4H-SiC in P63mc, N on C's site next to O on C's site, on the hexagonal site of C and the hexagonal site of C, net spin 1 μB at charge +2 and 0 μB at charge +1, in a metastable form at charge +1 | DD-r2SCAN (remark: the pair isn't bound at some charges; other motions may carry the capture; such barriers missed their lab check, and real ones can be far lower) | Marcus activation energy for electron capture by the defect in charge state +2 0.10 eV
m-HfO2, carbon–silicon defect pair (C_O–Si_Hf), on O bonded to 4 Hf at 2.20 Å on average, magnetization 0 μB per cell at charge 0 and 1 μB per cell at charge -1 | DD-r2SCAN (remark: it has rearranged away from the named sites; one charge is never the lowest (negative U); a lower electronic state was found; one vibration describes it poorly; other motions may carry the capture; the carrier changes its orbital on the way; the host also self-traps holes; such barriers missed their lab check, and real ones can be far lower) | non-radiative hole-capture barrier by Marcus theory, starting from charge state -1 0.14 eV